Q: What does PET-MAD-S 1.6 (machine-learned potential) give for NaAsNF (R3m, rhombohedral) (remark: without LO-TO splitting)?
A: The highest phonon wavenumber at q = 0 (without LO–TO splitting) is 585 cm⁻¹.

Q: What does SevenNet-0 (machine-learned potential) give for WCo (P-6m2, hexagonal)?
A: The enthalpy of formation is 0.08 eV/atom.

Q: What does revPBE give for Ni₃Co₃Al₂ (P-6m2, hexagonal)?
A: The magnetic moment per atom is 0.56 Bohr magnetons per atom.

Task: estimate the revPBE result for Be (P63/mmc) (+1.6% biaxial strain in the (0001) plane).
Answer: mean density of states in a window of roughly ±0.2 eV centred on EF 0.066 states/eV per atom, total energy per atom referenced to zero strain 4.180 meV/atom and average in-plane stress (tensile positive) 4.947 GPa

Q: What does PET-MAD-S 1.6 (machine-learned potential) give for ordered PbZr₀.₅Ti₀.₅O₃ (I4mm, tetragonal) ((001) plane strained biaxially by -2.4%)?
A: The total energy per atom referenced to zero strain is 8.360 meV/atom and the average in-plane stress (tensile positive) is -3.291 GPa.

Experiment gives unstrained CdSnO3 (perovskite type, Pnma) a density of 7.615 g/cm³ (X-ray cell volume).
Q: What does PBEsol give for cadmium metastannate (CdSnO₃) (C2/m, monoclinic) ((010) plane strained biaxially by +2%)?
A: The cell length a is 14.21 Å, the lattice parameter b is 3.249 Å, the lattice constant c is 6.443 Å, the density is 6.459 g cm⁻³, the average distance from each atom to its closest neighbor is 2.065 Å and the minimum first-shell distance around Sn is 1.980 Å.

Q: What does PET-OMat-S (machine-learned potential) give for FeGeSi (Cmmm, orthorhombic)?
A: The enthalpy of formation is -0.14 eV/atom.

Task: estimate the PBE result for ordered MnSe₀.₅Te₀.₅ (P-6m2, hexagonal) ((0001) plane strained biaxially by +1.2%).
Answer: atomic volume 21.4 Å3/atom

Q: What does rev-vdW-DF2 give for GeSi8C3 (Cm) (+2% uniaxial strain along [001], other dimensions held)?
A: The mean density of states in a window of roughly ±0.4 eV centred on EF is 0.120 states/eV per atom.

Q: What does HSE06@PBE give for YInGaN₃ (Imm2, orthorhombic) (with the lattice vectors of YInAlN₃)?
A: The computed smallest valence-to-conduction band gap at the same k-point is 1.953 eV.

Task: estimate the PET-OMat-S (machine-learned potential) result for PtPdNi₂Ge₄ (Pm, monoclinic).
Answer: enthalpy of formation -0.34 eV/atom

Q: What does PBE give for ordered In₀.₇₅Al₀.₂₅P₀.₅Sb₀.₅ (R3m, rhombohedral) (uniaxially strained by -0.5% along [11-20])?
A: The atomic volume is 29.9 Å3/atom.

Task: estimate the PBE+D3(BJ) result for ordered In₀.₂₅Ga₀.₇₅Se₀.₇₅S₀.₂₅ (P3m1, trigonal) ((0001) plane strained biaxially by -2.4%).
Answer: cell length a 3.697 Å, lattice constant c 16.22 Å, density 5.130 g cm⁻³, average distance from each atom to its closest neighbor 2.469 Å, minimum first-shell distance around S 2.376 Å and distance from S to its farthest first-shell neighbor 2.376 Å

Task: estimate the PBE result for YAgTe2 (P-421m).
Answer: atomic volume 30.0 Å3/atom

Q: What does rev-vdW-DF2 give for InBP2 (P-3m1)?
A: The computed energy band gap is 0.00 eV.

In experiments on Cu3Sn (ε), the formation enthalpy is -33 kJ/mol (298 K).
Q: What does PBE give for Cu₃Sn (P6₃/mmc, hexagonal) (remark: doubtful: it includes the strain energy of another functional's geometry)?
A: The enthalpy of formation is 0.02 eV/atom.